Computed values

## Mg4Te3S (Pmm2)
hybrid DFT (HSE06) results
low-frequency dielectric constant: 7.3

## CdSnGeAsP (P1)
DFT (r2SCAN) results
E_f: -0.05 eV atom⁻¹

## Sc5Sb4Te (C2/m), spin-orbit: if heavy
the Boltzmann equation for a metal (on r2SCAN's electron-phonon coupling, with PBEsol's spin-orbit correction) results
phonon contribution to the electrical resistivity at 300 K at the r2SCAN level, with any spin-orbit coupling (SOC) correction included: 20.31 μΩ-cm
electrical resistivity due to phonon scattering at 300 K in the direction of highest conductivity (r²SCAN plus any spin-orbit coupling correction): 19.92 μΩ-cm
ratio of worst-direction to best-direction resistivity in r2SCAN, after any SOC correction: 1.04
electronic mean free path ℓ at T = 300 K from r²SCAN, with any spin–orbit coupling correction included: 14.9 nm
Drude relaxation time at 300 K: 23.8 fs
r2SCAN resistivity of a square wire of width 8 nm at 300 K, including any spin-orbit correction: 55.0 μΩ-cm

## TaCoSi (tantalum cobalt silicide) (Pnma)
DFT (r2SCAN) results
bulk modulus B_0: 253 GPa

## cubic CaZrF6
HSEsol results
E_f: -4.04 eV atom⁻¹

## Y4InN3 (yttrium indium nitride) (P6_3/mmc), (21-30)-oriented surface
DFT (r2SCAN) results
work function: 2.50 eV

## melilite-type Ba2ZnGe2OS6
hybrid DFT (HSE06) results
calculated smallest direct band-gap energy E_g,dir: 3.39 eV

## ScHf3N2 (P-3m1)
DFT (r2SCAN) results
E_f: -1.34 eV atom⁻¹